First-principles data

GaN(10-10), with one OH on each top Ga and one H on each top N, etch step *Ga + *OH + HCl(g) → *Ga-Cl + H2O(g) (HCl turning OH into H2O), 0.99 nm² cell
functional: r²SCAN+rVV10
remark: the saddle covers only a later part of the step
calculated gap of the thin slab with its surface states (at the transition state): 2.87 eV

(001)-oriented Si with an otherwise Cl-saturated 2×1 surface reconstruction, reaction GeH3Cl(g) → GeH3* + Cl* (dissociative adsorption) at the two atoms of one dimer (bare Si and bare Si), slab area 2.36 nm² per cell
functional: HSE06-D3(BJ)//r²SCAN+rVV10
remark: its k-points omit Γ, so the gap may be too wide
calculated gap of the thin slab with its surface states (before the step): 1.56 eV
highest occupied level of the slab (before the step, relative to vacuum): -6.32 eV
lowest unoccupied level of the slab (before the step, relative to vacuum): -4.76 eV
calculated gap of the thin slab with its surface states (at the transition state): 1.88 eV
calculated gap of the thin slab with its surface states (with the products adsorbed): 2.29 eV

amorphous Si3N4 functionalized with NH2 (4.3/nm²) and NH (4.3/nm²), etch step (*N)3Si(NH2) + HF(g) + NH3(g) → (*N)3SiF + NH3(g) + NH3(g) (HF replacing NH2, with NH3 as the proton's relay), Si center with Si-N distances of 1.73, 1.73, 1.79 and 1.79 Å before reaction, 1.73 Å bond cleaved, 1.16 nm² simulation cell
functional: r²SCAN+rVV10
remark: one patch of a glass that a learned potential made; one site of one small amorphous model; the surface is metastable, as it has a lower form
calculated gap of the thin slab with its surface states (before the step): 3.74 eV

hydroxylated α-cristobalite SiO2(101) (4.9 OH/nm², single silanols), etch step (*O)3SiBr + H2O(g) → (*O)2SiBr(OH) + *OH (H2O breaking the Si-O back bond), supercell cross-section 1.63 nm²
functional: HSE06-D3(BJ)//r²SCAN+rVV10
calculated gap of the thin slab with its surface states (before the step): 7.19 eV
highest occupied level of the slab (before the step, relative to vacuum): -8.63 eV
lowest unoccupied level of the slab (before the step, relative to vacuum): -1.44 eV
calculated gap of the thin slab with its surface states (with the products adsorbed): 7.18 eV

fluorinated monoclinic ZrO2(-111), with 18.0 F per nm², etch step *ZrF4 + HCl(g) → *ZrF4-Cl + H (on 1 O) (HCl splitting its H-Cl bond), at a site with one Zr that starts bonded to O at 1.97, O at 1.99, O at 2.24, F at 2.02, F at 2.07, F at 2.16 and F at 2.36 Å, 1.33 nm² cell
functional: r²SCAN+rVV10
remark: the surface is metastable, as it has a lower form
calculated gap of the thin slab with its surface states (before the step): 4.71 eV

a-Si2N2O with coverages of 1.7 nm⁻² for NH2, 3.4 nm⁻² for OH and 3.4 nm⁻² for NH, etch step (*NH)2(*O)Si(OH) + H2O(g) → (*NH)(*O)Si(OH)2 + *NH2 (H2O breaking the Si-N back bond), Si center, neighbors before reaction O (1.62 Å), O (1.66 Å), N (1.70 Å) and N (1.73 Å), scission of the 1.73 Å bond, 1.18 nm² cell
functional: HSE06-D3(BJ)//r²SCAN+rVV10
remark: its edge-sharing tetrahedra may be unusually reactive; one patch of a glass that a learned potential made; one site of one small amorphous model; the surface is metastable, as it has a lower form
calculated gap of the thin slab with its surface states (with the products adsorbed): 5.28 eV

2×2 Al-adatom reconstruction of clean AlN(0001), reaction H2O(g) → OH* + H* (dissociative adsorption; OH goes to the Al rest atom and H to the Al adatom) at an adatom and the nearest rest atom (bare Al and bare Al), slab area 1.00 nm² per cell
functional: r²SCAN+rVV10
remark: its k-points omit Γ, so the gap may be too wide
calculated gap of the thin slab with its surface states (before the step): 1.51 eV
calculated gap of the thin slab with its surface states (at the transition state): 1.44 eV
calculated gap of the thin slab with its surface states (with the products adsorbed): 1.26 eV

OH-functionalized (0001) surface of 4H-SiC (one Si–OH bond per top Si atom), etch step (*C)3Si(OH) + H2O(g) + H2O(g) → (*C)2Si(OH)2 + *CH + H2O(g) (H2O breaking the Si-C back bond, with a second H2O as the proton's relay), supercell cross-section 0.98 nm²
functional: r²SCAN+rVV10
remark: on the hexagonally stacked one of this polytype's two terraces
calculated gap of the thin slab with its surface states (before the step): 2.78 eV
calculated gap of the thin slab with its surface states (after the step, with any gaseous product gone): 2.73 eV

Si0.5Ge0.5(100) with each Si–Ge dimer capped by OH at Si and H at Ge, alternating sides along the row, etch step (*Ge)(*GeH)(*Si)Si(OH) + H2O(g) → (*GeH)(*Si)Si(OH)2 + *GeH (H2O breaking the Si-Ge back bond), Si site with initial bond lengths Si–O 1.66 Å, Si–Si 2.36 Å, Si–Ge 2.39 and 2.47 Å, cleavage of the 2.39 Å bond, 1.22 nm² surface cell
functional: HSE06-D3(BJ)//r²SCAN+rVV10
remark: its k-points omit Γ, so the gap may be too wide; one random arrangement of the alloy
calculated gap of the thin slab with its surface states (before the step): 1.89 eV
highest occupied level of the slab (before the step, relative to vacuum): -4.99 eV
lowest unoccupied level of the slab (before the step, relative to vacuum): -3.10 eV
calculated gap of the thin slab with its surface states (at the transition state): 1.72 eV
calculated gap of the thin slab with its surface states (with the products adsorbed): 2.01 eV

H-covered Si(001)-2×1, neutral N atom on Si's site, 2.36 nm² cell
functional: r²SCAN+rVV10
remark: its k-points omit Γ, so the gap may be too wide
calculated gap of the thin slab with its surface states (with N in the top atomic layer, without that site's H): 1.36 eV

Ge(100)-2×1 with the dangling bond of every dimer atom saturated by one H, etch step (*Ge)GeF3 + HF(g) + H2O(g) → *GeH + GeF4(g) + H2O(g) (HF breaking the last Ge-Ge back bond, with H2O as the proton's relay; once the site has reacted with 2 HF), supercell cross-section 1.28 nm²
functional: HSE06-D3(BJ)//r²SCAN+rVV10
remark: its k-points omit Γ, so the gap may be too wide; may include the relief of strain in an etched pit
calculated gap of the thin slab with its surface states (after the step, with any gaseous product gone): 1.88 eV
highest occupied level of the slab (after the step, with any gaseous product gone, relative to vacuum): -5.14 eV
lowest unoccupied level of the slab (after the step, with any gaseous product gone, relative to vacuum): -3.26 eV